Crystal & Symmetry & Method & Result \\
\hline
monoclinic CoIr$_{2}$PdGe$_{4}$ & Pm & LDA & DOS within ~0.2 eV of E$_{F}$ 0.365 states/eV per atom \\
orthorhombic AgSbS & Pnma & HSE & calculated electronic band gap 0.85 eV \\